First-principles data

1. wurtzite cadmium selenide: rev-vdW-DF2 softest optical mode frequency at q = 0 (negative if unstable) 38.86 cm^-1
2. Ba2ZrTiS6 (Pmm2): SevenNet-l3i5 (machine-learned potential) softest optical mode frequency at q = 0 (negative if unstable) -86.49 cm^-1
3. trigonal ordered ZrSe0.5Te1.5 (P3m1, no. 156): rVV10 softest optical mode frequency at q = 0 (negative if unstable) 10.46 cm^-1
4. hexagonal TaWAl (P-6m2, no. 187): r2SCAN softest optical mode frequency at q = 0 (negative if unstable) -184.6 cm^-1
5. L12-ordered FeAu3: PBEsol (remark: not the ground state) softest optical mode frequency at q = 0 (negative if unstable) 74.73 cm^-1
6. monoclinic InGaAlN3 (Cm, no. 8): PBE softest optical mode frequency at q = 0 (negative if unstable) 87.51 cm^-1
7. Pt2CuAl (P4/mmm): LDA softest optical mode frequency at q = 0 (negative if unstable) 97.70 cm^-1
8. tin(IV) selenide (SnSe2), sheet, isotropic in-plane strain of +2.4%: LDA softest optical mode frequency at q = 0 (negative if unstable) 109.8 cm^-1
9. trigonal In2AlP3 (P-3m1, no. 164): vdW-DF-cx softest optical mode frequency at q = 0 (negative if unstable) 84.82 cm^-1
10. HfWSn2O8 (Pmmm): MACE-MPA-0 (machine-learned potential) softest optical mode frequency at q = 0 (negative if unstable) 65.40 cm^-1
11. hexagonal titanium (Ti) (P6/mmm, no. 191), (11-20) biaxial strain, ε = +0.8%: GFN1-xTB (tight binding) softest optical mode frequency at q = 0 (negative if unstable) -28.70 cm^-1
12. zinc-blende ZnSe (F-43m), -1.5% biaxial strain in the (001) plane: PBE softest optical mode frequency at q = 0 (negative if unstable) 198.8 cm^-1
13. Sn2Pb3Ge5 (I-4m2): PBE softest optical mode frequency at q = 0 (negative if unstable) 29.57 cm^-1
14. trigonal HgSiNBi (P3m1, no. 156): PBE softest optical mode frequency at q = 0 (negative if unstable) 33.49 cm^-1
15. IrNiGe (Amm2): MACE-MPA-0 (machine-learned potential) softest optical mode frequency at q = 0 (negative if unstable) 67.02 cm^-1
16. cubic ordered AlSb0.25P0.75 (P-43m, no. 215), uniaxial [001] strain of +1%: GFN1-xTB (tight binding) softest optical mode frequency at q = 0 (negative if unstable) 74.77 cm^-1
17. orthorhombic Cr4O5 (Cmcm, no. 63): MACE-MPA-0 (machine-learned potential) softest optical mode frequency at q = 0 (negative if unstable) -45.94 cm^-1
18. rhombohedral GaTlSe2 (R-3m, no. 166): PET-OMat-S (machine-learned potential) softest optical mode frequency at q = 0 (negative if unstable) 40.40 cm^-1
19. zinc-blende CdTe (F-43m), -1% biaxial strain in the (110) plane: PBE softest optical mode frequency at q = 0 (negative if unstable) 137.6 cm^-1
20. hexagonal H2CdO2, -2.4% biaxial strain in (0001), no Poisson relaxation: PBE+D3(BJ) softest optical mode frequency at q = 0 (negative if unstable) 250.4 cm^-1, average high-frequency dielectric constant 3.552, mean long-wavelength refractive index 1.885, ne − no -0.179; vs measured: unstrained H2CdO2 (P-3m1): refractive index 1.802 (at 589 nm, in the basal plane)
21. trigonal ordered In0.5Ga0.5As (P3m1, no. 156): r2SCAN softest optical mode frequency at q = 0 (negative if unstable) 37.88 cm^-1
22. aluminum antimonide (AlSb), +3% biaxial strain in (111), no Poisson relaxation: PBEsol softest optical mode frequency at q = 0 (negative if unstable) 288.3 cm^-1
23. monoclinic zirconium germanate (ZrGeO4) (P2_1/c, no. 14): rigid-ion Morse (force field) softest optical mode frequency at q = 0 (negative if unstable) 166.2 cm^-1
24. 2H-SiC (P63mc), -0.75% biaxial strain in the (0001) plane: EDIP (force field) softest optical mode frequency at q = 0 (negative if unstable) 306.5 cm^-1